Simulation summary

Calculations on tungsten digermanide (I4/mmm, tetragonal) (under uniaxial strain of +0.5% in the [110] direction) with HSE06 yield a cell volume per atom of 15 A^3/atom.
With PBEsol, we obtain for Sc2InN (C2/m, monoclinic) a cell volume per atom of 17 A^3/atom.